DFT results

## Zn5CdS5Se in P3m1, +2% (11-20) biaxial strain, out-of-plane dimension fixed
DFT (PBE) results
theoretical band gap: 1.02 eV